First-principles data

crystal  case  theory  remark  stable charge across the gap of Si [e]
V_O near the interfaces of a HfO2/SiO2 bilayer on Si(001)  site bound to 3 Hf in a-HfO2, 4.5 Å away from interface 2, the first between SiO2 and HfO2  HSE06 hybrid DFT  one site in one model; shallow levels aren't counted; a lower structure may be missing  2
regular Si-Si bond near the interface of SiO2 on Si(001) under 1.5% biaxial compression  1.5 Å from interface 1 into the Si, bonds to 1 O and 3 Si  HSE06 hybrid DFT  one site in one model; shallow levels aren't counted; a lower state of another sort isn't counted  0.00
a Si dangling bond (backed by three Si) with P in place of the Si near the interface of HfO2 on Si(001)  0.7 Å into the Si from interface 2, the lower (001) face of Si against HfO2  HSE06 hybrid DFT  one site in one model; shallow levels aren't counted  0.00
silicon vacancy close to the Si(001)/Si3N4 interface  site with 4 bonded Si neighbours, 5.5 Å into Si from interface 2  r2SCAN meta-GGA  one site in one model; shallow levels aren't counted  0.00
an O vacancy near the interface of Si4O5N2 on Si(001)  4.3 Å into the amorphous Si4O5N2 from interface 1, at a site bonded to 2 Si  r2SCAN meta-GGA  one site in one model; shallow levels aren't counted  0.00